r2SCAN+rVV10 on rescaled rev-vdW-DF2 geometries predicts that a single O-for-Nb substitution 1.2 Å under the terminating Si plane of NbSi2(10-12) (O relaxes off the site) (remark: the same calculation in rev-vdW-DF2 missed its lab check on pure metals) has a substitution energy (O taken from gaseous H2O minus H2, Nb returned to solid Nb) of 1.85 eV and a segregation energy (from the like site 4.1 Å deep, negative if this site is favored) of -2.51 eV.